Calculated properties

formula	space group	system	method	remark	result	experiment
Pt2Al3	P-3m1	Ga substituting for Al (6-fold site), 1 in 27	r²SCAN	-	unit-cell parameter a 4.211 Å; cell parameter along the c axis 5.190 Å; average bond length at the dopant site (6 nearest neighbors) 2.592 Å; change in average atomic volume 0.108 %	-
Ge1 Te4 Y5	I4/m, No. 87	(001) face, slab thickness = 12.0 Å	HSEsol	doubtful: it includes the strain energy of another functional's geometry	surface energy γ 0.5 J/m2	-
Mo2 Nb1 Se6	-	two-dimensional structure	HISS	-	ionization potential 6.1 eV	-
B8 Sc1 V3	P6/mmm, No. 191	-	r²SCAN+rVV10	-	density of states N(E) averaged over approximately E_F ± 0.4 eV 0.294 states/eV per atom	-
AgZn5Ga4	R-3m	neutral Ag vacancy, 40-atom cell	GGA-PBEsol	-	density of states N(E) averaged over approximately E_F ± 0.4 eV 0.285 states/eV per atom	-
Ca2 Ir1 Mg3	P6_3/mmc, No. 194	-	r²SCAN+D3(BJ)	-	density of states N(E) averaged over approximately E_F ± 0.4 eV 0.557 states/eV per atom	-
Mg1 Mn1 Si1	P4/nmm, No. 129	(100) face, slab thickness = 7.6 Å	GGA-PBEsol	-	work function Φ 4.3 eV	-
Ge1 Ti3	Cmcm, No. 63	-	WC	doubtful: it includes the strain energy of another functional's geometry	formation energy -0.5 eV/atom	-
ordered Hf0.5Zr0.25Ti0.25Se2	P1, No. 1	neutral Se vacancy (V_{Se}) (site 8 of 8), cell size N_atoms = 24	rVV10	doubtful: it relaxed to a cell whose proportions differ from the given one's by over 8%	density of states N(E) averaged over approximately E_F ± 0.4 eV 0.526 states/eV per atom	-
Ca2 O7 Ru2	I4_1/amd, No. 141	substitutional S on the O site (S_{O}) (next to 4 Ca), 1 out of 28	r²SCAN	doubtful	energy of substitution 3.7 eV	-
Ba1 Cu1 Ga2 Pd1	P4/nmm, No. 129	(110) face, slab thickness = 6.5 Å	GGA-PBEsol	-	work function Φ 3.2 eV	-
ordered Ta0.5Nb0.5WMo2	P2/m, No. 10	-	GGA-PBEsol	-	formation energy -0.1 eV/atom	-
ordered CrTa0.5Nb0.5C2	R-3m, No. 166	-	GGA-PBEsol	-	unit-cell parameter a 3.071 Å; cell parameter along the c axis 28.63 Å	-
Mn1 P1 Pd1	P4/nmm, No. 129	(100) face, slab thickness = 9.1 Å	GGA-PBEsol	-	density of states N(E) averaged over approximately E_F ± 0.2 eV 0.674 states/eV per atom; spin polarisation of the electronic states near the Fermi level -11.02 %; max. atomic spin moment m_s 2.785 Bohr magnetons	-
Au4 Bi1 Pd3	I4/mmm, No. 139	substitutional Pt on the Pd site (Pt_{Pd}) (next to 8 Au and 4 Pd), 1 out of 15	r²SCAN	-	density of states N(E) averaged over approximately E_F ± 0.4 eV 0.418 states/eV per atom	-
ZrWMoS6	Cm	sheet, 2 layers	HSE06+D3	-	E_vac − E_CBM 5.7 eV	-
Ge1 Sc1	-	(001) surface slab, ~10 Å thick	GGA-PBEsol	-	work function Φ 2.9 eV	-
Al2 Ga3 N4 P1	Cm, No. 8	substitutional Mg on the Al site (Mg_{Al}) (site 1 of 2), 1 out of 6	GGA-PBEsol	-	energy of substitution 0.9 eV	-
Ir1 Pd1 Rh1	P-3m1, No. 164	-	GGA-PBEsol	-	lowest zone-center optical phonon frequency (negative if imaginary) 59.13 cm-1	-
Ge2 Sc7 Te2	Imm2, No. 44	(010) face, slab thickness = 20.6 Å	HSE06	doubtful: it includes the strain energy of another functional's geometry	surface energy γ 1.4 J/m2	-
Sn1 Ti3	Cmcm, No. 63	-	r²SCAN+rVV10	-	density of states N(E) averaged over approximately E_F ± 0.4 eV 1.011 states/eV per atom	-
SrAgP	P63/mmc	-	HSE03	-	computed largest gap near E_F 0.732 eV; computed occupied-unoccupied gap 0.732 eV	-
Hg	P63/mmc	(0001) surface, 13.3 Å film	r²SCAN	doubtful	work function Φ 4.6 eV	Hg (solid, R-3m): work function = 4.49 eV
I6 Sn1 Sr2	C2/m, No. 12	two-dimensional structure, 2 ML	LDA	-	E_vac − E_CBM 3.9 eV	-
Fe2 Mn1 N1 Sn1	P4/mmm, No. 123	substitutional Ga on the Sn site (Ga_{Sn}), Ga doping level: 25%	vdW-DF	doubtful	density of states N(E) averaged over approximately E_F ± 0.4 eV 1.022 states/eV per atom; spin polarisation of the electronic states near the Fermi level -28.44 %; total spin magnetic moment of the cell 11.97 Bohr magnetons	-
Ac1 Cu1 O6 Te1	P312, No. 149	neutral O vacancy (V_{O}), 27-atom simulation cell, with respect to the elemental phases	r²SCAN+D3(BJ)-ATM	-	E_form 2.4 eV	-
ZrFeCo4	F-43m	Pt substituting for Fe, 1 in 4	GGA-PBEsol	-	density of states N(E) averaged over approximately E_F ± 0.4 eV 1.211 states/eV per atom; spin polarisation of the electronic states near the Fermi level -62.29 %; total spin magnetic moment of the cell 28.04 Bohr magnetons; max. atomic spin moment m_s 2.832 Bohr magnetons	-
Al1 Co1 Ni1 Ru1	I-4m2, No. 119	-	GGA-PBEsol	-	density of states N(E) averaged over approximately E_F ± 0.2 eV 1.200 states/eV per atom; average band velocity magnitude at E_F 2.360 10⁵ m/s; spin polarisation of the electronic states near the Fermi level -27.35 %; Voigt–Reuss–Hill shear modulus 68.92 GPa; VRH-averaged elastic modulus E 186.5 GPa; elastic constant C11 266.5 GPa	-
Pt2Ga2Al	P-3m1	(11-20) surface, 12.7 Å film	HSE06	-	density of states N(E) averaged over approximately E_F ± 0.2 eV 0.257 states/eV per atom	-
ordered In0.25Ga0.75Te0.5Se0.5	R3m, No. 160	neutral Se vacancy (V_{Se}) (site 1 of 2), 32-atom simulation cell, with respect to the elemental phases	vdW-DF3-opt1	doubtful: it includes the strain energy of another functional's geometry	E_form 2.6 eV	-
Ba2TiSnO6	Pmm2	P substituting for O (site 1 of 5), 1 in 24	GGA-PBEsol	-	total spin magnetic moment of the cell 1 Bohr magnetons; max. atomic spin moment m_s 0.407 Bohr magnetons	-
Al1 Mg1 N1 Y2	P4/mmm, No. 123	neutral Y-on-Al antisite (Y_{Al}), cell size N_atoms = 30	r²SCAN	-	density of states N(E) averaged over approximately E_F ± 0.4 eV 0.482 states/eV per atom	-